DFT results

- Sc$_{4}$YN$_{5}$ (No. 12), under biaxial strain of +2% in the (001) plane: DFT-LDA energy relative to the unstrained cell 13.30 meV/atom, mean in-plane stress, positive in tension 8.762 GPa
- TiZrBa$_{2}$O$_{6}$ (No. 225), under biaxial strain of +3% in the (001) plane: PET-OMAD-S+D3(BJ) (machine-learned potential) energy relative to the unstrained cell 24.18 meV/atom, mean in-plane stress, positive in tension 9.209 GPa
- MgGaAlO4 (Imma), +1% biaxial strain in the (001) plane: PET-OMAD-S (machine-learned potential) energy relative to the unstrained cell 1.397 meV/atom, mean in-plane stress, positive in tension 2.200 GPa
- VFe2Al (Fm-3m), -3% uniaxial strain along [001]: r2SCAN meta-GGA energy relative to the unstrained cell 13.77 meV/atom, uniaxial stress, positive in tension -13.30 GPa
- Bi2Sb2Se3Te3 (Pm), +1.5% shear strain between [100] and [010]: DFT-LDA energy relative to the unstrained cell 0.662 meV/atom, shear stress 0.480 GPa
- MoWTe$_{4}$, freestanding sheet, biaxially strained in plane by +1.5%: SevenNet-l3i5 (machine-learned potential) energy relative to the unstrained cell 3.771 meV/atom, mean in-plane stress, positive in tension 1.031 N/m
- NiCoSi$_{4}$ (No. 123), -2% uniaxial deformation along [001]: GFN1-xTB (tight binding) energy relative to the unstrained cell 1.256 meV/atom, uniaxial stress, positive in tension -1.552 GPa
- HfSi3O8 (C2/m), +2.25% shear strain between [010] and [100]: SevenNet-l3i5 (machine-learned potential) energy relative to the unstrained cell 2.367 meV/atom, shear stress 3.710 GPa
- HfZr$_{3}$O$_{8}$ (No. 38), under biaxial strain of +0.75% in the (001) plane: DFT (PBEsol) energy relative to the unstrained cell 2.161 meV/atom, mean in-plane stress, positive in tension 4.401 GPa
- BST50 (No. 225), +3% uniaxial deformation along [111]: rigid-ion Morse (force field) energy relative to the unstrained cell 10.31 meV/atom, uniaxial stress, positive in tension 8.766 GPa
- TiZr$_{3}$O$_{8}$ (No. 121), under biaxial strain of +2% in the (001) plane: DFT (PBE) energy relative to the unstrained cell 12.86 meV/atom, mean in-plane stress, positive in tension 8.873 GPa
- alpha-cristobalite silica, -1% uniaxial deformation along [001]: MACE-MPA-0+D3(BJ) (machine-learned potential) energy relative to the unstrained cell 0.227 meV/atom, uniaxial stress, positive in tension -0.531 GPa
- Al$_{3}$Ga$_{3}$N$_{5}$As (No. 8), under biaxial strain of +2% in the (001) plane: MACE-MPA-0 (machine-learned potential) energy relative to the unstrained cell 7.836 meV/atom, mean in-plane stress, positive in tension 4.784 GPa
- 10H-ZnS (P63mc), +3% uniaxial strain along [0001]: Stillinger-Weber (force field) energy relative to the unstrained cell 3.475 meV/atom, uniaxial stress, positive in tension 1.925 GPa
- NdLaO$_{3}$ (No. 156), under biaxial strain of +1.6% in the (0001) plane: SevenNet-l3i5 (machine-learned potential) energy relative to the unstrained cell 5.609 meV/atom, mean in-plane stress, positive in tension 3.410 GPa
- Al$_{2}$GaB$_{2}$N$_{5}$ (No. 8), -1% uniaxial deformation along [001]: DFT (PBEsol) energy relative to the unstrained cell 0.926 meV/atom, uniaxial stress, positive in tension -3.281 GPa
- Sn6S5Se (Amm2), -1% biaxial strain in the (001) plane: rev-vdW-DF2 energy relative to the unstrained cell 2.049 meV/atom, mean in-plane stress, positive in tension -1.201 GPa
- delta′-Ti2N (I41/amd), -0.8% biaxial strain in the (001) plane: GFN1-xTB (tight binding) energy relative to the unstrained cell 0.917 meV/atom, mean in-plane stress, positive in tension -1.825 GPa
- Tl2TeCl6 (Fm-3m), -2% uniaxial strain along [001]: DFT-LDA energy relative to the unstrained cell 0.794 meV/atom, uniaxial stress, positive in tension -0.440 GPa
- L12 Co$_{3}$Ta, under biaxial strain of +0.75% in the (110) plane: CHGNet 0.3.0 (machine-learned potential) energy relative to the unstrained cell 1.207 meV/atom, mean in-plane stress, positive in tension 2.242 GPa
- AlGaInN$_{3}$ (No. 9), under biaxial strain of +1.2% in the (100) plane: PET-OMAD-S (machine-learned potential) energy relative to the unstrained cell 3.412 meV/atom, mean in-plane stress, positive in tension 3.702 GPa
- Al$_{3}$Ga$_{2}$P$_{2}$As$_{3}$ (No. 160), +3% uniaxial deformation along [1-100]: GFN1-xTB (tight binding) energy relative to the unstrained cell 5.345 meV/atom, uniaxial stress, positive in tension 2.574 GPa
- MgAl2O4 (Imma), -1.2% biaxial strain in the (010) plane: rigid-ion Morse (force field) energy relative to the unstrained cell 3.648 meV/atom, mean in-plane stress, positive in tension -5.386 GPa
- Zr$_{3}$Hf$_{2}$O$_{10}$ (No. 12), [001]–[010] shear strain: +1.5%: DFT (PBEsol) energy relative to the unstrained cell 0.521 meV/atom, shear stress 1.049 GPa